Simulation summary

r²SCAN gives ScIn(PO4)2 (I-4m2) a maximum longitudinal piezoelectric stress coefficient of 0.21 C/m2, a maximum longitudinal piezoelectric coefficient d33* of 1.2 pC/N, a maximum shear piezoelectric charge constant of 3.0 pC/N, a magnitude of dh of 0.0 pC/N, a maximum longitudinal piezoelectric voltage coefficient of 13.2 mV m/N and a largest squared thickness coupling factor of 0.2 %.
r2SCAN+rVV10 and r2SCAN gives BaCuAsS4 (I-4) a maximum longitudinal piezoelectric stress coefficient of 0.22 C/m2, a maximum longitudinal piezoelectric coefficient d33* of 7.3 pC/N, a maximum shear piezoelectric charge constant of 15.4 pC/N, a magnitude of dh of 0.0 pC/N, a maximum longitudinal piezoelectric voltage coefficient of 74.7 mV m/N and a largest squared thickness coupling factor of 0.9 %.